Calculated properties

PET-OMAD-S (machine-learned potential) gives Ag2TeS2Se in Cmc21 (remark: without LO-TO splitting) a maximum zone-center phonon frequency (no LO-TO splitting) of 318 cm^-1. DFT (PBEsol) gives Ti4Mo3 in R-3m, #166 (remark: without LO-TO splitting) a maximum zone-center phonon frequency (no LO-TO splitting) of 240 cm^-1. rVV10 gives MgGeF4 in P1, #1 (remark: without LO-TO splitting) a maximum zone-center phonon frequency (no LO-TO splitting) of 524 cm^-1. MACE-MPA-0 (machine-learned potential) predicts that La2ZnSi in P2_1/m, #11 (remark: without LO-TO splitting) has a maximum zone-center phonon frequency (no LO-TO splitting) of 218 cm^-1.